With DFT (r2SCAN), we obtain for GaAl2 [P-6m2, No. 187] a magnetization M of 0.00 μB per atom.